- Fm-3m Cu(100) with a Fd-3m MgCu2(111) overlayer, fit 4: r2SCAN+rVV10 work of separation W_sep 3.16 J m⁻², shortest nearest-neighbor distance across the interface 2.30 Å, CPD -0.120 eV